Formula & Space group & Case & Functional & Remark & Result \\
\hline
the gas-phase dissociative ionization e⁻ + InCl(OH)2 → In(OH)2 + Cl⁺ + 2 e⁻ & - & - & r²SCAN-D4//ωB97X-D3(BJ) & not checked against measurements & thermochemical threshold energy at 0 K 16.70 eV \\
H$_3$O⁺-assisted cleavage of the Si–O bond by H$_3$PO$_4$ in water for the Si(OSiH$_3$)$_2$F-OSiH$_3$ cluster model of SiO$_2$ & - & reactants plus 3 explicit H2O, preformed etchant complex conc. 1 M, associative mechanism & r²SCAN-D4/SMD//B3LYP-D4 & this method missed its lab check & Gibbs energy barrier at 25 °C (largest rise from the reactants or any minimum reached first) 60.5 kJ/mol; log10 of the Eyring rate per bond in s⁻¹ (25 °C, 1 mol/L of preassociated etchant) 2.2 \\
gaseous Te(iPr)2 & - & name: diisopropyltellurium & binary-encounter-Bethe (BEB) theory on Hartree-Fock orbitals with an ωB97M-V threshold & not checked against measurements & total electron-impact ionization cross section at 8 eV 0.216 Å²; total electron-impact ionization cross section at 10 eV 1.10 Å²; total electron-impact ionization cross section at 12 eV 2.34 Å²; total electron-impact ionization cross section at 15 eV 4.44 Å²; total electron-impact ionization cross section at 20 eV 9.16 Å²; total electron-impact ionization cross section at 30 eV 15.8 Å² \\
Lu1 Pt2 Si1 & Pnma, #62 & crystal structure from r²SCAN, lattice constants ordered c < b < a & r²SCAN + SOC + Boltzmann transport with a constant mean free path & not checked against measurements & transverse orbital magnetoresistance Δρ/ρ (averaged over three axes, with field times mean free path at 100 T nm) 2.3 %; transverse orbital magnetoresistance Δρ/ρ (averaged over three axes, with field times mean free path at 1000 T nm) 59 %; longitudinal orbital magnetoresistance Δρ/ρ (averaged over three axes, with field times mean free path at 100 T nm) 0.83 %; longitudinal orbital magnetoresistance Δρ/ρ (averaged over three axes, with field times mean free path at 1000 T nm) 20 % \\
surface reaction HBr(ads) → Br(ads) + H(ads) on W(110) & - & - & harmonic transition-state theory on r²SCAN+rVV10//rev-vdW-DF2 & the same calculation in rev-vdW-DF2 missed its lab check on barriers; the saddle is mainly another motion than the bond's breaking & log10 of the forward rate constant in s⁻¹ (200 °C) 12.5; log10 of the forward rate constant in s⁻¹ (300 °C) 12.5; log10 of the forward rate constant in s⁻¹ (400 °C) 12.4; log10 of the backward rate constant in s⁻¹ (300 °C, per site at unit coverages) -10.8; log10 of the reaction probability per collision from the gas (300 °C) 0.0 \\
amorphous SiO2 with 4.1 OH per nm² & - & reaction O-[C5H15N2Si]* + MoCl5 → O-MoCl4* + [C5H15N2Si]Cl at a full inhibitor layer of tris(dimethylamino)(methyl)silane (bound by SiMe(NMe2)3 + H* → SiC5H15N2* + C2H7N; 1.4 per nm²), 1.45 nm² cell & HSE06-D3(BJ)//r²SCAN+rVV10 & not checked against measurements; its electronic state is in doubt; one patch of a glass that a learned potential made; the adsorbed precursor is ionized, so this holds only at about one per cell; the slab has a lower form & activation barrier (from the adsorbed state) 1.95 eV \\
indium phosphide & F$\bar{4}$3m, #216 & constant hydrostatic P = −2 GPa, tension ∥ [111], other σ$_{ij}$ relaxed, σ and ε referenced to the state under P alone & RPBE & - & true tensile stress (at 1% tensile strain) 0.89 GPa; true tensile stress (at 2.5% tensile strain) 2.12 GPa; true tensile stress (at 5% tensile strain) 4.00 GPa; true tensile stress (at 7.5% tensile strain) 5.53 GPa; true tensile stress (at 10% tensile strain) 6.58 GPa; true tensile stress (at 11.2% tensile strain) 6.86 GPa \\
boron carbide & Cm, #8 & point defect P$_{C}$, at the 2a Wyckoff position with 6 B nearest neighbours, average distance 1.74 Å & r2SCAN & - & distance from the P atom to its nearest neighbour, B (charge +1) 1.81 Å; displacement of the P atom from the lattice site (charge +1) 0.11 Å; distance from the P atom to its nearest neighbour, B (charge -1) 1.79 Å; displacement of the P atom from the lattice site (charge -1) 0.51 Å \\